First-principles data

Within r²SCAN, tetragonal BaTiO3 (barium titanium oxide) (space group P4mm, tetragonal) (tetragonal perovskite structure, in shear on (010) along [001], other stresses relaxed) (remark: in r2SCAN the structure is unstable, or nearly so, even before it's strained) is found to have a shortest Ti–O bond length at peak stress among bonds present in the unstrained crystal of 1.78 Å, a max. Ti-O interatomic distance at max. stress (zero-strain neighbor list) of 2.72 Å, a shortest Ba–O bond length at peak stress among bonds present in the unstrained crystal of 2.71 Å and a max. Ba-O interatomic distance at max. stress (zero-strain neighbor list) of 3.20 Å.
An inhibitor layer of pinacolborane (bound by HBpin + H* → BC6H12O2* + H2) on OH-terminated amorphous SiO2 (4.1 OH nm⁻²) (supercell area of 1.45 nm²) was studied in optB88-vdW//r2SCAN+rVV10 (remark: r2SCAN+rVV10 missed its lab check on layers' densities and losses; one patch of a glass that a learned potential made; sensitive to the site; the slab has a lower form; this layer may not form), where its reaction energy per newly adsorbed molecule as the surface density rises from 0 to 0.7 molecules/nm² equals -1.96 eV, its reaction energy per newly adsorbed molecule as the surface density rises from 0.7 to 1.4 molecules/nm² equals -1.34 eV, its reaction energy per newly adsorbed molecule as the surface density rises from 1.4 to 2.1 molecules/nm² equals -1.58 eV, its reaction energy per newly adsorbed molecule as the surface density rises from 2.1 to 2.8 molecules/nm² equals -1.16 eV and its reaction energy per newly adsorbed molecule as the surface density rises from 2.8 to 3.4 molecules/nm² equals -0.24 eV.
Within r2SCAN+rVV10, the reaction Ru(tmm)(CO)3 → C7H5O3Ru* + H* (by C-H scission; Ru(tmm)(CO)3 = tricarbonyl(trimethylenemethane)ruthenium) at a full inhibitor layer of acetic acid (bound by AcOH → C2H3O2* + ½ H2; 6.8 per nm²), less one molecule per cell, on bare Co(0001) (1.47 nm² cell) (remark: not checked against measurements; the inhibitors move aside, over an unknown barrier) is found to have a reaction energy with the products still adsorbed, referenced to the separated reactants of 0.29 eV.
an isolated neutral H–Cd atom pair (lowest-energy electronic solution found, head-on encounter, energy as E_CM) was studied in scalar-relativistic CCSD(T) (remark: not checked against measurements), where its distance of closest approach at 1000 eV equals 0.197 Å and its distance of closest approach at 3000 eV equals 0.1056 Å.
a freestanding (001)-oriented HfO2 thin film 6 cation layers thick, cut from the ferroelectric orthorhombic Pca2_1 phase (bulk polarization along c, both surfaces with 2 NH3 adsorbed apiece per 26 Å² cell, surface polarity assigned as cleaved) was studied in r2SCAN+rVV10 (remark: not checked against measurements; the film left that phase as it relaxed, and what it became depends on the search), where its average Bader charge on the cations of cation plane 1, counting from the surface with positive polarization charge equals 2.60 e, its average Bader charge on the cations of cation plane 2, counting from the surface with positive polarization charge equals 2.64 e, its average Bader charge on the cations of cation plane 3, counting from the surface with positive polarization charge equals 2.64 e, its average Bader charge on the cations of cation plane 4, counting from the surface with positive polarization charge equals 2.64 e, its average Bader charge on the cations of cation plane 5, counting from the surface with positive polarization charge equals 2.64 e and its average Bader charge on the cations of cation plane 6, counting from the surface with positive polarization charge equals 2.60 e.
wurtzite ZnO with Sn on 4.17% of the cation sites and compensating vacancies on 4.17% of the cation sites (stress-free, one quasi-random Zn44Sn2O48 cell) was studied in GGA-PBEsol (remark: not checked against measurements), where its lattice parameter a equals 3.259 Å and its c lattice parameter equals 5.150 Å.
Within rev-vdW-DF2, CH3O_ads on iridium (111) is found to have a nearest-neighbour O_ads–Ir_surf distance of 2.18 Å, a d(C–H) in the adsorbate of 1.10 Å and a d(C–O) in the adsorbate of 1.44 Å.
wurtzite AlN co-doped with Zn (8.33% of cation sites) and V (4.17% of cation sites) (0 GPa, Al42Zn4V2N48 quasirandom supercell, single configuration) was studied in GGA-PBEsol, where its piezoelectrically stiffened longitudinal sound velocity along the c axis equals 10.00 km s⁻¹.
Within r2SCAN-D4//ωB97X-D3(BJ), gaseous ZrCl3(NHtBu) (name: (tert-butylamido)trichlorozirconium) (remark: not checked against measurements) is found to have a VIE of 9.04 eV, an adiabatic ionization energy of 8.52 eV, a VEA of 0.49 eV, an adiabatic electron affinity (AEA) of 0.94 eV and a vertical detachment energy (VDE) of the anion of 1.42 eV.
A Si atom (in Cl2HSi; bonded to H and 2 Cl, and to O of the surface) of reacted SiHCl3 (split into Cl2HSi (on O) and Cl (on Ga)) on amorphous InGaZnO4 with a surface OH density of 6.9 nm⁻² (surface concentration Γ = 0.86 nm⁻²) was studied in r2SCAN ΔSCF on r2SCAN+rVV10 geometries (remark: its lab check passed, but had no case like this; one small patch, and a learned potential made the glass; the surface is metastable, as it has a lower form; other products may be lower), where its Si 2p3/2 XPS binding energy referred to the vacuum level of the surface before adsorption and calibrated to a single measured peak equals 107.91 eV.
Within r2SCAN+rVV10, NaCl-type AlN with 25% Zn and 12.5% V substitution on the cation sublattice (0 GPa, Al30Zn12V6N48 quasirandom supercell, single configuration) is found to have a V/N_cation of 17.58 Å^3.
Within PW6B95-D3(BJ)//ωB97X-D3(BJ), the gas-phase ligand exchange WH2Cp2 + AlCl3 → WH2CpCl + AlCpCl2 (remark: not checked against measurements) is found to have a reaction enthalpy ΔH_r (298 K) of 165.5 kJ/mol.